Calculated properties

With PBEsol, we obtain for a 6-atom Mn cluster on bare TiN(111), ending in Ti (lowest flat-lying form) (remark: the slab's magnetism may be an artefact) a minimum intra-cluster Mn-Mn bond length of 2.51 Å, a d$_{min}$ to surface Ti of 2.56 Å, a cluster net charge from Bader analysis of -2.52 e, a m$_s$ of the cluster (Hirshfeld, net) of 0.6 μB and a cluster–support adhesion energy, E$_{adh}$ (gas-phase cluster fixed in the adsorbed geometry as reference, positive for binding) of 14.86 eV. Calculations on Mn_2 cluster supported on a MoS$_2$ monolayer (most stable 3D or vertical isomer) with r2SCAN+rVV10 yield a minimum intra-cluster Mn-Mn bond length of 2.44 Å, a d$_{min}$ to surface S of 2.20 Å, a cluster net charge from Bader analysis of 0.91 e, a m$_s$ of the cluster (Hirshfeld, net) of 1.8 μB and a cluster–support adhesion energy, E$_{adh}$ (gas-phase cluster fixed in the adsorbed geometry as reference, positive for binding) of 1.68 eV.